First-principles data

Q: What does r²SCAN+rVV10 give for the band of the symmetric C-H stretch of CH3 bonded to Al (the lower in wavenumber of 2 such; one mode per cell) at the reacting site before the step AlMe2* → AlMe* + Me* (earlier: AlMe3 monomer dissociates at its bond to Me) on bare amorphous InGaZnO4 (1.2 nm² cell) (remark: one small patch, and a learned potential made the glass)?
A: The mean bond distance of the stretching bonds is 1.101 angstrom and the k∥ (Cartesian, interatomic, along the bond) is 28.5 eV/Å².

Q: What does rev-vdW-DF2 give for the band of the O-H stretch of weakly hydrogen-bonded OH bonded to Si (the lower in wavenumber of 2 such; one mode per cell) at the reacting site before the step O-H* + Hf(MeCp)2Me(OMe) → O-Hf(MeCp)2(OMe)* + CH4 on SiO2(101) (α-cristobalite, 4.9 single silanols/nm²) (1.6 nm² cell)?
A: The mean bond distance of the stretching bonds is 0.981 angstrom.

Q: What does rev-vdW-DF2 give for the band of the C-C stretch of CH bonded to two C and Ir (mixed with the bend of CH bonded to two C and Ir; the highest in wavenumber of 3 such; one mode per cell) at the reacting site after the step RuCp2 → Ru(C5H5)* + C5H5* on pristine Ir(111) (1.0 nm² cell) (remark: the product may have lower forms)?
A: The mean bond distance of the stretching bonds is 1.463 angstrom.

Task: estimate the rev-vdW-DF2 result for the band of the antisymmetric Hf-O stretch of O bonded to three Hf (mixed with the symmetric Hf-O stretch of OH bonded to two Hf; the 3rd highest in wavenumber of 3 such; one mode per cell) at the reacting site after the step O-H* + HfCl4 → O-HfCl3* + HCl on hydroxylated (001) face of monoclinic-phase HfO2 with bridge-bonded OH at an areal density of 7.6 nm⁻² (1.1 nm² cell) (remark: the product may have lower forms).
Answer: mean bond distance of the stretching bonds 2.100 angstrom

Q: What does rev-vdW-DF2 give for the band of the antisymmetric C-H stretch of CH3 bonded to Si (the higher in wavenumber of 2 such; 2 modes per cell) at the reacting site after the step SiMe3(NMe2) → SiMe3* + NMe2* on bare β-Si3N4(0001) (1.5 nm² cell) (remark: the product may have lower forms)?
A: The mean bond distance of the stretching bonds is 1.093 angstrom.

Q: What does rev-vdW-DF2 give for the band of the C-N stretch of N bonded to C and Mo (mixed with the Mo-N stretch of N bonded to C and Mo; the 3rd highest in wavenumber of 3 such; 2 modes per cell) at the reacting site after the step Si-H* + Mo(NtBu)2(NMe2)2 → Si-Mo(NtBu)2(NMe2)* + HNMe2 on Si(100)-(2×1), with one H on each dimer atom (1.2 nm² cell) (remark: the product may have lower forms)?
A: The mean bond distance of the stretching bonds is 1.452 angstrom.

Task: estimate the DFT (PBEsol) result for the band of the symmetric Si-C stretch of CH3 bonded to Si (the higher in wavenumber of 2 such; one mode per cell) at the reacting site after the step N-H* + SiMe3(NMe2) → N-SiMe3* + HNMe2 on AlN(10-10) with all Al on-top sites singly occupied by NH2 and all N on-top sites by H (0.9 nm² cell) (remark: the product may have lower forms).
Answer: mean bond distance of the stretching bonds 1.884 angstrom

Q: What does rev-vdW-DF2 give for the band of the symmetric C-H stretch of CH3 bonded to Ga (2 modes per cell) at the reacting site after the step GaMe3 → GaMe2* + Me* on bare Ru(0001) (1.0 nm² cell) (remark: the product may have lower forms)?
A: The mean bond distance of the stretching bonds is 1.102 angstrom.

Q: What does rev-vdW-DF2 give for the band of the antisymmetric C-H stretch of CH3 bonded to O (4 modes per cell) at the reacting site after the step O-H* + SiPh(OMe)3 → O-SiPh(OMe)2* + MeOH on hydroxylated α-Al2O3(0001), with 15.3 bridging OH per nm² (1.4 nm² cell) (remark: the product may have lower forms)?
A: The mean bond distance of the stretching bonds is 1.103 angstrom.

Task: estimate the DFT (PBEsol) result for the band of the C-C stretch of CH bonded to two C and Cu (mixed with the bend of CH bonded to two C and Cu; C-C stretch of CH bonded to two C; the higher in wavenumber of 2 such; one mode per cell) at the reacting site after the step RuCp2 → Ru(C5H5)* + C5H5* on bare Cu(111) (0.9 nm² cell) (remark: the product may have lower forms).
Answer: mean bond distance of the stretching bonds 1.435 angstrom

Task: estimate the r²SCAN+rVV10 result for the band of the symmetric Mo-Si stretch of SiH bonded to four Mo (one mode per cell) at the reacting site before the step SiH2* → SiH* + H* (earlier: SiH4 dissociates at its bond to H, then the fragment gives H to the face) on pristine Mo(110) (1.1 nm² cell).
Answer: mean bond distance of the stretching bonds 2.599 angstrom and k∥ (Cartesian, interatomic, along the bond) 4.9 eV/Å²

Task: estimate the rev-vdW-DF2 result for the band of the symmetric Rh-C stretch of CH3 bonded to three Rh (one mode per cell) at the reacting site after the step InMe3 → InMe2* + Me* on pristine Rh(111) (1.0 nm² cell) (remark: the product may have lower forms).
Answer: mean bond distance of the stretching bonds 2.260 angstrom

Q: What does DFT (PBEsol) give for the band of the O-H stretch of weakly hydrogen-bonded OH bonded to two La (one mode per cell) at the reacting site before the step O-H* + MoO2Cl2 → O-MoO2Cl* + HCl on hydroxylated hexagonal La2O3(0001) at a coverage of 10.0 OH per nm² (1.2 nm² cell) (remark: one of several forms of this termination)?
A: The mean bond distance of the stretching bonds is 0.973 angstrom.

Task: estimate the r²SCAN+rVV10 result for the band of the antisymmetric Hf-Cl stretch of Cl bonded to Hf and Ti (one mode per cell) at the reacting site after the step HfCl4 → HfCl3* + Cl* on uncovered TiN(100) (1.2 nm² cell) (remark: the product may have lower forms).
Answer: mean bond distance of the stretching bonds 2.380 angstrom and k∥ (Cartesian, interatomic, along the bond) 11.2 eV/Å²

Task: estimate the rev-vdW-DF2 result for the band of the symmetric Si-C stretch of CH3 bonded to Si (one mode per cell) at the reacting site after the step SiMe3(NMe2) → SiMe3* + NMe2* on uncovered InAs(110) (1.6 nm² cell) (remark: the product may have lower forms).
Answer: mean bond distance of the stretching bonds 1.880 angstrom

Q: What does rev-vdW-DF2 give for the band of the Hf-Cl stretch of Cl bonded to Hf (2 modes per cell) at the reacting site after the step HfCl4 → HfCl3* + Cl* on pristine Pt(111) (1.1 nm² cell) (remark: the product may have lower forms)?
A: The mean bond distance of the stretching bonds is 2.339 angstrom.